Q: What does r2SCAN+rVV10 give for C18H12Cl2N2O (P-1)?
A: The closest C–H contact distance is 1.08 Å, the closest C–O contact distance is 1.23 Å, the closest C–N contact distance is 1.33 Å, the minimum N–N interatomic distance is 1.35 Å, the minimum C–C interatomic distance is 1.36 Å and the closest C–Cl contact distance is 1.73 Å.

Q: What does r2SCAN+rVV10 give for orthorhombic barium calcium cadmium selenide (BaCaCdSe3) (Cmcm, no. 63)?
A: The closest Cd–Se contact distance is 2.60 Å, the closest Ca–Se contact distance is 2.97 Å and the closest Ba–Se contact distance is 3.28 Å.

Task: estimate the r2SCAN+rVV10 result for Ba5Fe4S11 (Pmn21).
Answer: closest Fe–S contact distance 2.21 Å and closest Ba–S contact distance 3.12 Å

Task: estimate the r2SCAN result for orthorhombic Y-Rh-Ag-Al compound Y2RhAgAl4 (Amm2, no. 38).
Answer: closest Rh–Al contact distance 2.56 Å, closest Ag–Al contact distance 2.63 Å, closest Y–Rh contact distance 2.87 Å and closest Y–Ag contact distance 2.93 Å

Task: estimate the r2SCAN+U result for trigonal thallium mercury plutonium bromide (TlHgPuBr6) (P-31c, no. 163).
Answer: closest Hg–Br contact distance 2.84 Å, closest Pu–Br contact distance 2.90 Å and closest Tl–Br contact distance 3.32 Å

Q: What does r2SCAN give for cubic Lu(BH4)3 (Fm-3c, no. 226)?
A: The closest B–H contact distance is 1.22 Å and the closest Lu–H contact distance is 2.26 Å.

Q: What does r2SCAN give for orthorhombic Y-Ni-Zn compound Y2NiZn3 (Pmm2, no. 25)?
A: The closest Ni–Zn contact distance is 2.46 Å, the minimum Zn–Zn interatomic distance is 2.49 Å, the closest Y–Ni contact distance is 2.93 Å and the closest Y–Zn contact distance is 2.96 Å.

Q: What does r2SCAN give for hexagonal palladium platinum germanide (PdPtGe) (P6_3mc, no. 186)?
A: The closest Pt–Ge contact distance is 2.48 Å and the closest Pd–Ge contact distance is 2.55 Å.

Q: What does r2SCAN give for tetragonal V-Cu-Sn compound VCuSn2 (P4/nmm, no. 129)?
A: The closest Cu–Sn contact distance is 2.61 Å, the minimum Sn–Sn interatomic distance is 2.91 Å and the closest V–Sn contact distance is 2.98 Å.

Q: What does r2SCAN give for monoclinic lanthanum tin fluoride (LaSnF7) (P2_1, no. 4)?
A: The closest Sn–F contact distance is 1.96 Å and the closest La–F contact distance is 2.31 Å.

Task: estimate the r2SCAN result for Ca3RhAl3Si2 (P-62m).
Answer: closest Al–Si contact distance 2.70 Å, closest Rh–Al contact distance 2.71 Å and closest Ca–Rh contact distance 2.89 Å

Q: What does r2SCAN give for tetragonal Ag-Au compound Ag5Au (P4/mmm, no. 123)?
A: The minimum Ag–Ag interatomic distance is 2.90 Å and the minimum Au–Au interatomic distance is 2.90 Å.

Task: estimate the r2SCAN result for monoclinic LiZrO(PO4) (C2/c, no. 15).
Answer: closest P–O contact distance 1.53 Å, closest Li–O contact distance 1.85 Å and closest Zr–O contact distance 2.02 Å

Task: estimate the r2SCAN result for GdCm(PO4)2 (I-4m2).
Answer: closest P–O contact distance 1.54 Å, closest Gd–O contact distance 2.37 Å and Cm–O nearest-neighbor distance 2.38 Å

Q: What does r2SCAN+rVV10 give for triclinic strontium antimonide (Sr3Sb5) (P-1, no. 2)?
A: The minimum Sb–Sb interatomic distance is 2.90 Å and the closest Sr–Sb contact distance is 3.32 Å.

Q: What does r2SCAN+rVV10 give for monoclinic CsRbGeTe3 (C2/m, no. 12)?
A: The closest Ge–Te contact distance is 2.53 Å, the closest Rb–Te contact distance is 3.58 Å and the closest Cs–Te contact distance is 3.79 Å.

Task: estimate the r2SCAN+rVV10 result for monoclinic C10H19Cl2N5O2 (P2_1, no. 4).
Answer: closest H–N contact distance 1.02 Å, closest C–H contact distance 1.08 Å, closest C–O contact distance 1.23 Å, minimum C–C interatomic distance 1.37 Å and closest H–Cl contact distance 2.02 Å

Q: What does r2SCAN give for monoclinic La-Ag-Au compound La2Ag3Au2 (C2/m, no. 12)?
A: The minimum Ag–Ag interatomic distance is 2.87 Å, the closest Ag–Au contact distance is 2.89 Å and the closest La–Au contact distance is 3.06 Å.

Task: estimate the r2SCAN result for monoclinic Co-Ni-Ir compound Co2NiIr (P2/m, no. 10).
Answer: minimum Co–Co interatomic distance 2.54 Å and closest Ni–Ir contact distance 2.54 Å

Q: What does r2SCAN+rVV10 give for AgPb2PaS5 (Cmc21)?
A: The closest Ag–S contact distance is 2.46 Å, the closest Pa–S contact distance is 2.62 Å and the closest Pb–S contact distance is 2.76 Å.

Task: estimate the r2SCAN result for SrScPt2Ga4 (Amm2).
Answer: minimum Ga–Ga interatomic distance 2.56 Å, closest Pt–Ga contact distance 2.59 Å, closest Sr–Pt contact distance 2.90 Å and closest Sc–Pt contact distance 2.91 Å

Q: What does r2SCAN+rVV10 give for Na2CaCeSe4 (P2/m)?
A: The closest Ce–Se contact distance is 2.82 Å, the closest Ca–Se contact distance is 2.93 Å and the closest Na–Se contact distance is 2.96 Å.

Task: estimate the r2SCAN result for W8Mo2Fe (C2/m).
Answer: closest W–Fe contact distance 2.70 Å, minimum W–W interatomic distance 2.71 Å and minimum Mo–Mo interatomic distance 2.73 Å

Q: What does r2SCAN+rVV10 give for monoclinic platinum niobium selenide (PtNb8Se20) (C2/m, no. 12)?
A: The minimum Se–Se interatomic distance is 2.36 Å, the closest Pt–Se contact distance is 2.43 Å and the closest Nb–Se contact distance is 2.58 Å.